First-principles data

MgZn7Se8 in F-43m, Re on Zn's site, an ordered alloy, on the 4b site with 4 Se neighbours at a mean 2.47 Å / DFT-HSE06 / emission linewidth at 300 K for electron capture by the +2 charge state 0.26 eV
ordered In0.25Al0.75P in #215, palladium at the indium position (Pd_In), atomically ordered alloy / DD-RSH-CAM / emission linewidth at 300 K for electron capture by the 0 charge state 0.27 eV
ordered Hf0.5Zr0.5O2 in #4, cobalt interstitial (Co_i), atomically ordered alloy / DD-RSH-CAM (remark: a lower state may be missing; this method missed its lab check on levels) / full width at half maximum of the emission band at 300 K for hole capture at charge +1 0.69 eV
rhombohedral perovskite AlLaO3, iron at the aluminum position (Fe_Al) / DD-RSH-CAM (remark: this method missed its lab check on levels) / full width at half maximum of the emission band at 300 K for hole capture at charge -1 0.74 eV
ordered In0.125Al0.875N in #8, niobium at the aluminum position (Nb_Al), alloy with ordered site occupancy, 4b crystallographic site with 4 adjacent nitrogen atoms, 1.90 Å away on average / DFT-HSE06 / full width at half maximum of the emission band at 300 K for hole capture at charge +1 0.63 eV
ordered Ga0.75Al0.25P in #215, vanadium at the gallium position, atomically ordered alloy / DFT-HSE06 (remark: this method missed its lab check on levels) / full width at half maximum of the emission band at 300 K for hole capture at charge -1 0.25 eV
Mg3CdTe4 in P-43m, interstitial Co, an ordered alloy / DFT-HSE06 (remark: a lower state may be missing; this method missed its lab check on levels) / emission linewidth at 300 K for electron capture by the +2 charge state 0.31 eV
rhombohedral Bi2Te3, ruthenium interstitial (Ru_i) / DFT-HSE06 (remark: a lower state may be missing; a charge may not be stable; this method missed its lab check on levels) / full width at half maximum of the emission band at 300 K for hole capture at charge +1 0.20 eV
ordered Mg0.5Zn0.5Se in #115, tungsten at the magnesium position (W_Mg), atomically ordered alloy / DD-RSH-CAM / emission linewidth at 300 K for electron capture by the +2 charge state 0.38 eV
wurtzite CdSe in #186, rhodium at the cadmium position (Rh_Cd) / DFT-HSE06 / emission linewidth at 300 K for electron capture by the +1 charge state 0.30 eV
YAG (Al5O12Y3) in #230, iridium at the aluminum position (Ir_Al), 16a site, CN = 6 (O), d_avg = 1.92 Å / DFT-HSE06 / emission linewidth at 300 K for electron capture by the +1 charge state 0.68 eV
C-type O3Sc2, potassium interstitial (K_i) / DD-RSH-CAM (remark: the carriers may be the host's own; a lower state may be missing; this method missed its lab check on levels) / full width at half maximum of the emission band at 300 K for hole capture at charge 0 0.73 eV
MgZnO2 in Pmc21, N on O's site, an ordered alloy, on the 2a site with 2 Mg + 2 Zn neighbours at a mean 1.98 Å / DD-RSH-CAM (remark: this method missed its lab check on levels) / full width at half maximum of the emission band at 300 K for hole capture at charge -1 0.62 eV
tetragonal O3PbTi, scandium at the lead position (Sc_Pb) / DD-RSH-CAM (remark: this method missed its lab check on levels) / full width at half maximum of the emission band at 300 K for hole capture at charge 0 0.73 eV
MgAl2O4 spinel in Fd-3m, Ta on Mg's site / DFT-HSE06 / full width at half maximum of the emission band at 300 K for hole capture at charge +2 0.87 eV
Al7BN8 in #8, niobium at the boron position (Nb_B), atomically ordered alloy / DD-RSH-CAM / emission linewidth at 300 K for electron capture by the +2 charge state 0.71 eV